When Ir3Ge7-type molybdenum antimonide is calculated with r2SCAN0, the spin magnetic moment μ_S on the molybdenum atom is 0.48 μ_B.